formula	system	functional	remark	result
clean (111) surface of iridium	surface Ir atom (bonded to 9 Ir, and to Co of the adsorbate; level with the adsorbate-free surface's top heavy atom; one of 2 alike) beside intact adsorbed CoCp2, coverage 0.98 per nm²	RPBE ΔSCF on r2SCAN+rVV10 geometries	its lab check passed, but had no case like this; partly dissociated, with a bond stretched by over 18%; may be in another magnetic state	Ir 4f7/2 core-level binding energy relative to E_F (calibrated against one experimental peak) 60.35 eV; Ir 4f7/2 core-level shift with respect to the substrate line -0.46 eV
TiO2(101) (anatase, clean surface)	F atom (in ClF2; bonded to Cl; F-Cl 1.73 Å) of reacted ClF3 (split into ClF2 (on O) and F (on Ti)), coverage 0.86 per nm²	HSE06 ΔSCF on r2SCAN+rVV10 geometries	its lab check passed, but had no case like this; other products may be lower	F 1s binding energy (referenced to the vacuum level of the adsorbate-free surface, calibrated to one measured line) 689.79 eV